With PBEsol, we obtain for a (100)-oriented surface of intermetallic ZrIn2Al (space group I4/mmm) (4.1 Å thick film) a surface energy of 1.41 J/m2.
With PBEsol, we obtain for a (101)-oriented surface of intermetallic Ca5Mg4Y (space group P4/mmm) (11.4 Å thick film) a surface energy of 0.71 J/m2.
Calculations on a (110)-oriented surface of intermetallic Ba4Mg3Ag (space group P4/mmm) (5.9 Å thick film) with PBEsol yield a surface energy of 0.44 J/m2.
Calculations on a (10-10)-oriented surface of intermetallic LaIrSn (space group P-62m) (19.3 Å thick film) with r²SCAN+SOC (remark: doubtful: it includes the strain energy of another functional's geometry) yield a surface energy of 1.17 J/m2.
With HSE06, we obtain for the (100) surface of GaAl2As3 (space group Pmn21) (6.0 Å film) a surface energy of 0.82 J/m2.
Calculations on a (10-10)-oriented surface of intermetallic BaPt3 (space group R-3m) (6.6 Å thick film) with PBEsol yield a surface energy of 1.59 J/m2.
With MACE-MPA-0 (machine-learned potential), we obtain for a (010)-oriented surface of intermetallic ScZr5Rh6 (space group Cmmm) (13.8 Å thick film) a surface energy of 1.42 J/m2.
With PET-OMat-S (machine-learned potential), we obtain for the (311) surface of Cu3Sn (space group Pm-3m) (10.3 Å film) a surface energy of 0.96 J/m2.
With rev-vdW-DF2, we obtain for a (100)-oriented surface of rubidium silver chloride Rb2AgCl7 (space group C2/m) (10.0 Å thick film) (remark: doubtful: it includes the strain energy of another functional's geometry) a surface energy of 0.22 J/m2.
With LDA, we obtain for the (100) surface of Sc2ZrIn (space group I4/mmm) (6.6 Å film) (remark: doubtful: it includes the strain energy of another functional's geometry) a surface energy of 1.58 J/m2.
With WC, we obtain for a (11-20)-oriented surface of rubidium scandium sulfide RbScS2 (space group R-3m) (5.7 Å thick film) a surface energy of 0.70 J/m2.
Calculations on a (010)-oriented surface of sodium nickel oxide NaNiO2 (space group Pmmn) (11.3 Å thick film) with CHGNet 0.3.0 (machine-learned potential) yield a surface energy of 0.31 J/m2.
With PET-MAD-S 1.6 (machine-learned potential), we obtain for the (110) surface of monoclinic V6C5 (space group C2/m) (12.5 Å film) a surface energy of 2.90 J/m2.
With HISS, we obtain for a (110)-oriented surface of intermetallic Rh3Pd (space group P4/mmm) (5.7 Å thick film) (remark: doubtful: it includes the strain energy of another functional's geometry) a surface energy of 2.29 J/m2.
With r²SCAN+D3(BJ)-ATM, we obtain for a (100)-oriented surface of La2ScTe2S2 (space group I4/mmm) (4.8 Å thick film) a surface energy of 0.58 J/m2.
With PBEsol, we obtain for a (001)-oriented surface of scandium iridium oxide ScIrO4 (space group P21/c) (10.5 Å thick film) a surface energy of 1.31 J/m2.